the asymmetric Σ51 (1 -4 0)/(-10 -2 7) grain boundary (48.9°) in bcc Mo with an interstitial C atom (rank 104 among 123 sites, lowest MLIP energy first, solute density 0.81 nm⁻²) was studied in GGA-PBEsol (remark: not checked against measurements), where its segregation energy from its most stable site in bulk Mo (negative if bound) equals -0.16 eV.